Calculated properties

orthorhombic (Pca2_1) Hf0.5Zr0.5O2(001) ferroelectric capacitor with Ta-terminated TaN(111) electrodes at zero bias, 4 cation planes thick, ordered alloy, rock-salt TaN strained to fit the film, abrupt single-domain model, polarization counted from cubic fluorite, at the interface that the polarization points away from / r²SCAN+rVV10 (remark: not checked against measurements; an electrode reconstructed) / area-normalised count of contacts from film oxygen to electrode tantalum 22.7 per nm² / minimum distance between O in the film and Ta in the electrode 2.11 Å / average O–Ta contact length (O in the film, Ta in the electrode) 2.18 Å / area-normalised count of contacts from film zirconium to electrode tantalum 11.4 per nm² / minimum distance between Zr in the film and Ta in the electrode 2.96 Å / average Zr–Ta contact length (Zr in the film, Ta in the electrode) 3.36 Å
orthorhombic (Pca2_1) ZrO2(001) ferroelectric capacitor with Ta-terminated TaC(111) electrodes at zero bias, 8 cation planes thick, rock-salt TaC strained to fit the film, abrupt single-domain model, polarization counted from cubic fluorite, at the interface that the polarization points away from / r²SCAN+rVV10 (remark: not checked against measurements) / area-normalised count of contacts from film oxygen to electrode tantalum 22.5 per nm² / minimum distance between O in the film and Ta in the electrode 2.12 Å / average O–Ta contact length (O in the film, Ta in the electrode) 2.22 Å / area-normalised count of contacts from film zirconium to electrode tantalum 23.8 per nm² / minimum distance between Zr in the film and Ta in the electrode 3.00 Å / average Zr–Ta contact length (Zr in the film, Ta in the electrode) 3.54 Å